| formula | space group | case | theory | density of states within about 0.2 eV of the Fermi level [states/eV per atom] |
|---|---|---|---|---|
| rhombohedral La2GaTe | R-3m, No. 166 | (11-20) surface, 6.5 Å film | HSE06 | 0.448 |